tetragonal GaCd2LiS4 in I-42m, #121, +1.5% equibiaxial strain in (001) / DFT (LDA) / E_strain 1.311 meV atom⁻¹ / mean in-plane stress (negative in compression) 0.689 GPa
wurtzite SiC, strained +4.5% in shear between [1-100] and [11-20] / PET-OMAD-S (machine-learned potential) / E_strain 12.23 meV atom⁻¹ / τ_shear 8.318 GPa
wurtzite CdS, uniaxial strain ε = -1% along [11-20] / Stillinger-Weber (force field) / E_strain 0.824 meV atom⁻¹ / longitudinal stress in uniaxial tension (+) or compression (−) -1.068 GPa
orthorhombic Sr2OI2 in Ibam, #72, +2% equibiaxial strain in (100), other strain components zero / PET-OMat-S+D3(BJ) (machine-learned potential) / E_strain 5.568 meV atom⁻¹ / mean in-plane stress (negative in compression) 1.353 GPa
WZrS2Se2 in P3m1, +0.8% biaxial strain in the (0001) plane / GFN1-xTB (tight binding) (remark: doubtful: it relaxed to a cell whose proportions differ from the given one's by over 8%) / E_strain 1.454 meV atom⁻¹ / mean in-plane stress (negative in compression) 1.386 GPa
zinc-blende AlP in F-43m, -0.5% biaxial strain in the (110) plane / WC / E_strain 0.562 meV atom⁻¹ / mean in-plane stress (negative in compression) -0.880 GPa
orthorhombic Ca2RbCl5 in Immm, #71, strained +1.2% in shear between [010] and [100] / DFT-PBEsol / E_strain 0.090 meV atom⁻¹ / τ_shear 0.092 GPa
beta-Si3N4, +2% [0001] uniaxial strain, lateral dimensions fixed / DFT (r2SCAN) / E_strain 7.111 meV atom⁻¹ / longitudinal stress in uniaxial tension (+) or compression (−) 10.77 GPa
trigonal SnCdMgS3 in P3m1, #156, +0.5% equibiaxial strain in (11-20) / r²SCAN-L / E_strain 0.289 meV atom⁻¹ / mean in-plane stress (negative in compression) 0.584 GPa
tetragonal TiCu2Ag2Te4 in I-42m, #121, +0.75% equibiaxial strain in (001) / PET-MAD-S 1.6 (machine-learned potential) / E_strain 0.529 meV atom⁻¹ / mean in-plane stress (negative in compression) 0.422 GPa
L12 AlPt3, +0.8% equibiaxial strain in (110) / MEAM (force field) / E_strain 2.035 meV atom⁻¹ / mean in-plane stress (negative in compression) 2.802 GPa
trigonal AlB2N3 in P3m1, #156, uniaxial strain ε = -0.5% along [11-20] / PET-OMAD-S (machine-learned potential) / E_strain 0.264 meV atom⁻¹ / longitudinal stress in uniaxial tension (+) or compression (−) -2.401 GPa
InAl2PAs2 in P3m1, -1% uniaxial strain along [0001] / DFT-PBEsol / E_strain 0.891 meV atom⁻¹ / longitudinal stress in uniaxial tension (+) or compression (−) -1.188 GPa
orthorhombic CdMg3O4 in Pmmm, #47, +1.5% [100] uniaxial strain, lateral dimensions fixed / DFT (r2SCAN) / E_strain 2.134 meV atom⁻¹ / longitudinal stress in uniaxial tension (+) or compression (−) 4.312 GPa
trigonal TiZrHfBa3O9 in P3m1, #156, +2% equibiaxial strain in (0001), other strain components zero / PET-OMat-S+D3(BJ) (machine-learned potential) / E_strain 13.12 meV atom⁻¹ / mean in-plane stress (negative in compression) 7.104 GPa
orthorhombic GaInSc2N4 in Amm2, #38, -3.6% [100] uniaxial strain, lateral dimensions fixed / DFT (r2SCAN) / E_strain 15.32 meV atom⁻¹ / longitudinal stress in uniaxial tension (+) or compression (−) -9.760 GPa